Calculated properties

formula & case & theory & remark & result \\
\hline
reaction Ir(C2H4)2(acac)* → Ir(C2H4)2* + acac* on Ir(211) precovered with 4.4 Al per nm² & 1.82 nm² cell, acac: acetylacetonate & harmonic transition-state theory on RPBE//rev-vdW-DF2 & the barrier may be far too high, as the path may not begin at the reactant's lowest pose; no saddle was found on the path; may be too fast, as any rise to the separated fragments isn't counted & base-10 logarithm of the reactive sticking coefficient at 300 °C -0.2 \\
*CH3OH → *CH3O + *H on Mo(110) predosed with oxygen to 10.7 atoms nm⁻² & simulation cell of 1.12 nm² in the surface plane & harmonic transition-state theory on RPBE//rev-vdW-DF2 & the layer has a lower arrangement that the search missed; any barrier to entering the layer is left out & decadic logarithm of the reactive sticking coefficient at 300 °C in the absence of blocking by the layer -7.8 \\